{"formula": "reaction (Cp)* → cyclo[CCHCHCHCH]* + H* on Si-terminated hexagonal MoSi2(10-11)", "xc": "harmonic transition-state theory on r²SCAN+rVV10//rev-vdW-DF2", "remark": "the same calculation in rev-vdW-DF2 missed its lab check on barriers", "log10 of the forward rate coefficient in s⁻¹ at 200 °C": 0.6, "log10 of the forward rate coefficient in s⁻¹ at 300 °C": 2.6, "log10 of the forward rate coefficient in s⁻¹ at 400 °C": 4.1, "log10 of the site-normalized backward rate constant in s⁻¹ at unit coverages, 300 °C": -3.7}
{"formula": "Ir(acac)(CO)2(a) → Ir(CH3C(O)CC(CH3)O)(CO)2(a) + H(a) over Ir(111) with 11.2 nm⁻² of preadsorbed Al", "case": "1.61 nm² cell, acac: acetylacetonate", "xc": "harmonic transition-state theory on optB88-vdW//rev-vdW-DF2", "remark": "the same calculation in rev-vdW-DF2 missed its lab check on clean surfaces' barriers; the surface itself rearranges; a bond is so stretched that an adsorbate may be little more than its pieces; the layer rearranges into a higher form than its reference, and a lower one may exist; it may split as it lands; the barrier may be far too high, as the path may not begin at the reactant's lowest pose; the search may have missed a lower arrangement of the layer; the barrier may be too low, as DFT didn't follow the whole path; may be too fast, as any rise to the separated fragments isn't counted", "log10 of the forward rate coefficient in s⁻¹ at 200 °C": 0.0, "log10 of the forward rate coefficient in s⁻¹ at 300 °C": 2.1, "log10 of the forward rate coefficient in s⁻¹ at 400 °C": 3.7}
{"formula": "reaction Ru(CH2CHCHCH2)(PhEt)* → Ru(CH2CHCCH2)(PhEt)* + H* on Ru(10-15) precovered with 1.2 PhEt per nm²", "case": "1.69 nm² cell, PhEt: ethylbenzene", "xc": "harmonic transition-state theory on r²SCAN+rVV10//rev-vdW-DF2", "remark": "the same calculation in rev-vdW-DF2 missed its lab check on clean surfaces' barriers; an adsorbate's ring lies on the surface, and has nearly left its metal; may be too fast, as any rise to the separated fragments isn't counted", "log10 of the forward rate coefficient in s⁻¹ at 200 °C": 7.5, "log10 of the forward rate coefficient in s⁻¹ at 300 °C": 8.5, "log10 of the forward rate coefficient in s⁻¹ at 400 °C": 9.3}
{"formula": "surface reaction BH3_ads → BH2_ads + H_ads on Rh(211) with 10.3 × 10¹⁴ cm⁻² of preadsorbed B", "case": "1.07 nm² cell", "xc": "harmonic transition-state theory on r²SCAN+rVV10//rev-vdW-DF2", "remark": "the same calculation in rev-vdW-DF2 missed its lab check on clean surfaces' barriers; the slab's lower magnetic state isn't used", "log10 of the forward rate coefficient in s⁻¹ at 200 °C": 10.4, "log10 of the forward rate coefficient in s⁻¹ at 300 °C": 10.9, "log10 of the forward rate coefficient in s⁻¹ at 400 °C": 11.4, "log10 of the site-normalized backward rate constant in s⁻¹ at unit coverages, 300 °C": 6.8, "log10 of the reactive sticking coefficient at 300 °C": 0.0}
{"formula": "reaction MoF2* + H* → MoF* + HF* on the Mo(321) surface", "xc": "harmonic transition-state theory on rev-vdW-DF2", "remark": "this method missed its lab check on barriers", "log10 of the forward rate coefficient in s⁻¹ per surface site at 200 °C, for unit coverages of the reactants": -6.3, "log10 of the forward rate coefficient in s⁻¹ per surface site at 300 °C, for unit coverages of the reactants": -2.8, "log10 of the forward rate coefficient in s⁻¹ per surface site at 400 °C, for unit coverages of the reactants": -0.3, "log10 of the site-normalized backward rate constant in s⁻¹ at unit coverages, 300 °C": 9.1}
{"formula": "reaction Ni(iPr-dad)2* → Ni(CH3CH(CH3)NCHCHNC(CH3)CH3)(iPr-dad)* + H* on Ni/Si-terminated NiSi(111) precovered with 3.9 CH3 per nm²", "case": "1.54 nm² cell, iPr-dad: 1,4-diisopropyl-1,4-diazabutadiene", "xc": "harmonic transition-state theory on RPBE//rev-vdW-DF2", "remark": "may be too fast, as any rise to the separated fragments isn't counted; the reactant is unbound in this method, so this means little", "log10 of the forward rate coefficient in s⁻¹ at 200 °C": -3.3, "log10 of the forward rate coefficient in s⁻¹ at 300 °C": -0.7, "log10 of the forward rate coefficient in s⁻¹ at 400 °C": 1.1}
{"formula": "reaction Al(CH3CH(CH2)CH3)2(iPr-amd)* → Al(CH3CH(CH2)CH3)2* + iPr-amd* on Al/Cu-terminated θ-CuAl2(101)", "case": "iPr-amd: N,N'-diisopropylacetamidinate", "xc": "harmonic transition-state theory on optB88-vdW//rev-vdW-DF2", "remark": "the same calculation in rev-vdW-DF2 missed its lab check on barriers; the surface itself rearranges", "log10 of the forward rate coefficient in s⁻¹ at 200 °C": 9.2, "log10 of the forward rate coefficient in s⁻¹ at 300 °C": 9.9, "log10 of the forward rate coefficient in s⁻¹ at 400 °C": 10.5, "log10 of the site-normalized backward rate constant in s⁻¹ at unit coverages, 300 °C": 6.6, "log10 of the reactive sticking coefficient at 300 °C": 0.0}
{"formula": "cyclo[CH2CH2CH2CH2CH2CH2CHCH]* → cyclo[CH2CH2CH2CHCH2CH2CHCH]* + H* on Pt(111)", "xc": "harmonic transition-state theory on RPBE//rev-vdW-DF2", "log10 of the forward rate coefficient in s⁻¹ at 200 °C": -3.0, "log10 of the forward rate coefficient in s⁻¹ at 300 °C": -0.3, "log10 of the forward rate coefficient in s⁻¹ at 400 °C": 1.5, "log10 of the site-normalized backward rate constant in s⁻¹ at unit coverages, 300 °C": 5.3, "log10 of the reactive sticking coefficient at 300 °C": -15.5}
{"formula": "step TiBr4* + SiCl3* → TiBr3* + SiBrCl3* on the Si/Ti-terminated (131) facet of C54-TiSi2 (axes a < b < c)", "xc": "harmonic transition-state theory on r²SCAN+rVV10//rev-vdW-DF2", "remark": "the same calculation in rev-vdW-DF2 missed its lab check on barriers; further bonds break past the saddle", "log10 of the forward rate coefficient in s⁻¹ per surface site at 300 °C, for unit coverages of the reactants": -0.2, "log10 of the forward rate coefficient in s⁻¹ per surface site at 400 °C, for unit coverages of the reactants": 2.0}
{"formula": "dissociation of TiBr4* into TiBr3* and Br* on the Al-terminated Al3Ti(110) surface precovered with 17.1 Al atoms/nm²", "case": "1.4 nm² cell", "xc": "harmonic transition-state theory on optB88-vdW//rev-vdW-DF2", "remark": "the same calculation in rev-vdW-DF2 missed its lab check on clean surfaces' barriers; DFT didn't follow the whole path; may be too fast, as any rise to the separated fragments isn't counted", "log10 of the forward rate coefficient in s⁻¹ at 200 °C": 11.9, "log10 of the forward rate coefficient in s⁻¹ at 300 °C": 12.0, "log10 of the forward rate coefficient in s⁻¹ at 400 °C": 12.0, "log10 of the reactive sticking coefficient at 300 °C": 0.0}
{"formula": "reaction Al(N(CH3)2)(EtCp)* → Al(N(CH3)2)* + (EtCp)* on Al-terminated Ni2Al3(10-11)", "xc": "harmonic transition-state theory on r²SCAN+rVV10//rev-vdW-DF2", "remark": "the same calculation in rev-vdW-DF2 missed its lab check on barriers", "log10 of the forward rate coefficient in s⁻¹ at 200 °C": 7.7, "log10 of the forward rate coefficient in s⁻¹ at 300 °C": 8.5, "log10 of the forward rate coefficient in s⁻¹ at 400 °C": 9.1, "log10 of the site-normalized backward rate constant in s⁻¹ at unit coverages, 300 °C": 6.4}
{"formula": "the reaction Al(CH3CH(CH2)CH3)3* → Al(CH3CH(CH2)CH3)2* + CH3CH(CH2)CH3* on Al/Ni-terminated NiAl(110) precovered with 7.3 CO per nm²", "case": "1.64 nm² cell", "xc": "harmonic transition-state theory on optB88-vdW//rev-vdW-DF2", "remark": "the same calculation in rev-vdW-DF2 missed its lab check on clean surfaces' barriers; it may split as it lands; the barrier may be far too high, as the top wasn't joined to the reactant; no saddle, as the path falls straight to the products; may be too fast, as any rise to the separated fragments isn't counted", "log10 of the forward rate coefficient in s⁻¹ at 200 °C": 2.7, "log10 of the forward rate coefficient in s⁻¹ at 300 °C": 4.2, "log10 of the forward rate coefficient in s⁻¹ at 400 °C": 5.2}